Formula; Symmetry; System; Theory; Result; experiment
monoclinic La3NTe3; C2/m; -; r2SCAN+rVV10; theoretical VBM–CBM gap 1.40 eV; -
orthorhombic ZrAs2; Pnnm; (010) facet; r2SCAN; surface energy per unit area 1.14 J/m²; -
tetragonal Y2Cu2In; P4/mbm; -; r2SCAN; formation energy per atom -0.43 eV/atom; -
tetragonal Sr5ZnSn2N2; P4/mmm; -; r2SCAN; formation energy per atom -0.72 eV/atom; -
Y2Se3; R-3m; -; r2SCAN+rVV10; theoretical VBM–CBM gap 2.08 eV; -
monoclinic Nb6O; C2/m; (111) facet; PBEsol; electron work function 3.64 eV; -
monoclinic Tl6HgTcP8O16F16; C2/m; -; r2SCAN+rVV10; "mass per unit volume 4.99 g/cm^3; energy relative to competing phases 105 meV/atom; E_coh 4.49 eV/atom"; -
trigonal Nb10Si6P; P-31m; nonmagnetic calculation; r2SCAN; volume 15.9 Å³ per atom; -
tetragonal Zr4CoGa; P4/mcc; -; r2SCAN; volume 19.5 Å³ per atom; -
tetragonal BaWS4; I4_1/acd; -; HSE06; theoretical VBM–CBM gap 2.78 eV; -
hexagonal MnCoAs2; P-6m2; -; r2SCAN; volume 15.6 Å³ per atom; -
hexagonal TaSi4N7; P6_3mc; -; r2SCAN; "mass per unit volume 4.78 g/cm^3; energy relative to competing phases 166 meV/atom; E_coh 6.13 eV/atom"; -
C15 HfW2; Fd-3m; -; r2SCAN; "mass per unit volume 16.61 g/cm^3; E_coh 7.60 eV/atom; electronic density of states at the Fermi level N(E_F) 0.36 per eV per atom"; density 17.03 g/cm³ (Cu2Mg type)
MgPt2Al2; P-3m1; -; r2SCAN; bulk modulus 137 GPa; -
orthorhombic InGa3Ge2S2; P222_1; -; r2SCAN; magnetic moment 0.00 Bohr magnetons per atom; -
triclinic SrCaYBiO6; P-1; -; r2SCAN; magnetic moment 0.00 Bohr magnetons per atom; -
rhombohedral Cu56Au12Si9; R-3; (0001) facet, slab: large; BEEF-vdW, on RPBE's structures; "BEEF-vdW hydrogen adsorption energy E_ads 0.27 eV; BEEF-vdW oxygen adsorption energy E_ads 2.00 eV; hydrogen adsorption energy minus oxygen adsorption energy with the BEEF-vdW functional -1.73 eV"; -
monoclinic MgNiGe2O6; C2/c; (110) facet; r2SCAN; ionization energy 6.52 eV; -
monoclinic Li3Ga5N6; Cm; -; HSEsol; formation energy per atom -0.59 eV/atom; -
rhombohedral K3AgTe; R3c; -; r2SCAN+rVV10; bulk modulus 8 GPa; -
tetragonal AgBiF4; P4/mmm; (101) facet; r2SCAN; surface energy per unit area 0.34 J/m²; -
trigonal Cu4ScSe4; P-3m1; (0001) facet, slab: large; r2SCAN; "r2SCAN-calculated hydrogen adsorption energy ΔE_H 0.14 eV; r2SCAN-calculated adsorption energy E_ads for CO -0.52 eV; E_ads(H) − E_ads(CO) (r²SCAN) 0.67 eV"; -
rhombohedral Cs2La2S3; R-3m; -; r2SCAN+rVV10; "exfoliation energy 23.0 meV/Å²; exfoliation energy E_exf (dispersion term omitted) 18.6 meV/Å²"; -
zinc-blende BeS; F-43m; (110) facet; r2SCAN; surface energy per unit area 0.71 J/m²; -
monoclinic LaBiMg6O9; P2_1/m; -; r2SCAN; "mass per unit volume 5.28 g/cm^3; energy relative to competing phases 90 meV/atom; E_coh 5.23 eV/atom"; -
rhombohedral HgZn4Te5; R3m; -; HSE06; theoretical VBM–CBM gap 1.35 eV; -
orthorhombic ScTi4N6; Cmcm; (130) facet; RPBE; "H adsorption energy (RPBE) -0.61 eV; ΔE_ads(OH) at the RPBE level -0.46 eV; relative adsorption energy E_ad(H) − E_ad(OH) at the RPBE level -0.15 eV"; -
monoclinic Ba20OTe19; Cc; -; r2SCAN+rVV10; bulk modulus 30 GPa; -
Na2Zn2O3; P43212; -; r2SCAN; formation energy per atom -1.58 eV/atom; -
SrLaGaO4; Cmcm; -; r2SCAN; formation energy per atom -2.98 eV/atom; -
triclinic C16H19; P-1; -; HSE06; theoretical VBM–CBM gap 3.27 eV; -
orthorhombic Hf2Nb3Al2Si2; Pnma; -; r2SCAN; volume 17.2 Å³ per atom; -